Simulation summary

At the HSE06+D3 level, C22F14 [No. 12] (under 4 GPa) shows a lowest ω_opt(Γ) (< 0 if imaginary) of 25.57 1/cm.

At the DFT-HSE06 level, Sr4PdAg3 [No. 166] shows a lowest ω_opt(Γ) (< 0 if imaginary) of 43.49 1/cm.

At the r²SCAN+D3(BJ) level, C34H20F4O2 [No. 2] (under 1.5 GPa) shows a lowest ω_opt(Γ) (< 0 if imaginary) of 64.22 1/cm.

According to MACE-MPA-0 (machine-learned potential), Gd2CoAl4Sn2 [No. 139] has a lowest ω_opt(Γ) (< 0 if imaginary) of 56.34 1/cm.

At the PET-OMat-S (machine-learned potential) level, UCo2Si2 [No. 129] shows a lowest ω_opt(Γ) (< 0 if imaginary) of 61.15 1/cm.

According to DFT-PBEsol, Mg2Cd2ZnSe5 [Imm2] has a lowest ω_opt(Γ) (< 0 if imaginary) of 32.78 1/cm, a photon energy at which the absorption coefficient reaches 10 μm⁻¹ of 2.772 eV, a reflectance at 589 nm of 22.91 %, a n(589 nm) of 2.799, an imaginary part of the refractive index at 589 nm of 0.301 and a n(193 nm) of 2.042.

At the DFT-PBEsol level, ordered K0.5Li0.5NbO3 [No. 38] shows a lowest ω_opt(Γ) (< 0 if imaginary) of -174.6 1/cm, an ε∞ (isotropic average) of 5.251 and an isotropically averaged refractive index n(λ → ∞) of 2.292.

According to PET-OMat-S (machine-learned potential), LaPdIn2Si [No. 107] has a lowest ω_opt(Γ) (< 0 if imaginary) of 72.19 1/cm.

At the SevenNet-0 (machine-learned potential) level, Ta2CoCuAl4 [No. 166] shows a lowest ω_opt(Γ) (< 0 if imaginary) of -37.11 1/cm.

According to PET-OMat-S (machine-learned potential), TiSiC2 [No. 186] has a lowest ω_opt(Γ) (< 0 if imaginary) of 86.72 1/cm.

According to PET-OMat-S (machine-learned potential), CrCu5 [No. 65] has a lowest ω_opt(Γ) (< 0 if imaginary) of 145.2 1/cm.

According to MACE-MPA-0 (machine-learned potential), SrAuGa6 [No. 123] has a lowest ω_opt(Γ) (< 0 if imaginary) of 48.88 1/cm.

According to MACE-MPA-0 (machine-learned potential), AgAlTiTe4 [No. 82] has a lowest ω_opt(Γ) (< 0 if imaginary) of 32.06 1/cm.

At the PET-OMat-S+D3(BJ) (machine-learned potential) level, C14H10Br4FeS9 [No. 2] (under 2 GPa) shows a lowest ω_opt(Γ) (< 0 if imaginary) of 20.93 1/cm.

According to r²SCAN+D3(BJ), C4Te6 [No. 14] (under 4 GPa) has a lowest ω_opt(Γ) (< 0 if imaginary) of 36.21 1/cm.

At the SevenNet-l3i5 (machine-learned potential) level, PrAg7O12 [No. 204] shows a lowest ω_opt(Γ) (< 0 if imaginary) of -112.6 1/cm.